## otherwise uncovered AlN(10-10), reaction Cl* + H* → HCl(g) (recombinative desorption) at two top atoms that face each other across a trough (Al-Cl and N-H), simulation box cross-sectional area: 1.23 nm2
HSE06-D3(BJ)//r²SCAN+rVV10 results
remark: r2SCAN+rVV10 missed its lab check on barriers; no saddle was found
energy barrier: 3.34 eV

## clean InAs(110) surface, reaction PH3(g) → PH2* + H* (dissociative adsorption; PH2 goes to the In atom and H to the As atom) at two bonded surface atoms (bare In and bare As), slab model with a 1.57 nm² lateral cell
ωB97M-V//r²SCAN+rVV10 results
remark: r2SCAN+rVV10 missed its lab check on barriers
energy barrier measured from the adsorbed state: 1.69 eV
relative energy of the transition state (zero = separated reactants): 1.00 eV
activation energy of the reverse reaction: 1.49 eV

## hydroxylated β-Ga2O3(010) with 5.8 terminal and 5.8 bridging OH/nm², reaction O-In(acac)2* + H2O → O-In(OH)(acac)* + Hacac (co-reactant's ligand exchange; following O-H* + In(acac)3 → O-In(acac)2* + Hacac; the grafted In is bonded to one O and two OH of the surface), slab model with a 1.37 nm² lateral cell
ωB97M-V//r²SCAN+rVV10 results
remark: r2SCAN+rVV10 missed its lab check on barriers; a higher saddle may lie on the way; a lower path may exist; the barrier may be largely the molecule's release from another site; the reference surface relaxed to a lower form
E_act, greatest rise from an energy minimum to a first-order saddle point: 1.76 eV
relative energy of the transition state (zero = separated reactants): 0.83 eV
Ea,rev (from an intermediate): 0.44 eV

## bare Pt(111), reaction AlMe2(OiPr) → AlMe(OiPr)* + Me* (dissociative adsorption), 1.07 nm² cell
r²SCAN+rVV10 results
remark: this method missed its lab check on barriers; a higher saddle may lie on the way; a lower path may exist; its electronic state is in doubt; the saddle covers only a later part of the step
activation energy referenced to an intermediate: 0.06 eV
relative energy of the transition state (zero = separated reactants): -2.84 eV

## hydroxylated monoclinic HfO2(-111), with 2.3 terminal OH and 2.3 bridging OH per nm², reaction O-H* + Mn(iPr-amd)2 → O-Mn(iPr-amd)* + HiPr-amd (first ligand exchange; iPr-amd = N,N'-diisopropylacetamidinato), 1.31 nm² cell
ωB97M-V//r²SCAN+rVV10 results
remark: r2SCAN+rVV10 missed its lab check on barriers; a barrierless path may exist; crowded by its periodic images
energy barrier measured from the adsorbed state: 0.67 eV
relative energy of the transition state (zero = separated reactants): -1.73 eV
reverse activation energy from the adsorbed products: 0.48 eV

## clean anatase TiO2 (001) slab, etch step *TiF3 + HF(g) → *TiF3-F + H (on 1 OH) (HF splitting its H-F bond; once the site has reacted with 3 HF), periodic surface cell, 1.28 nm² in area
rev-vdW-DF2//r²SCAN+rVV10 results
remark: not checked against measurements; the surface is metastable, as it has a lower form
energy barrier from the adsorbed state: 0.19 eV
apparent activation barrier relative to the separated reactants: -0.38 eV
activation energy of the reverse reaction: 0.27 eV

## fluorinated α-Al2O3(0001), with 10.2 F per nm², ligand transfer F* + HCOOH → HCOO* + HF, which hands HCOO to a top Al atom (originally bonded to 2 O and 2 F), 1.37 nm² cell
rev-vdW-DF2//r²SCAN+rVV10 results
remark: r2SCAN+rVV10 missed its lab check on barriers; a lower path may exist; the starting site has a lower form
energy barrier from the adsorbed state: 1.21 eV
apparent activation barrier relative to the separated reactants: -0.28 eV
reverse activation energy from the adsorbed products: 0.77 eV
overall energy barrier, desorption included (largest energy rise from any state to any later state): 1.28 eV

## α-quartz SiO2(10-10) surface with 7.6 vicinal Si-OH groups per nm², etch step (*O)3Si(OH) + H2O(g) → (*O)2Si(OH)2 + *OH (H2O breaking the Si-O back bond), simulation box with 1.31 nm² in-plane area
HSE06-D3(BJ)//r²SCAN+rVV10 results
remark: r2SCAN+rVV10 missed its lab check on barriers
activation energy Ea with respect to the adsorbed reactant state: 2.13 eV
transition state energy ETS referenced to the free reactants: 1.50 eV
reverse barrier height: 1.35 eV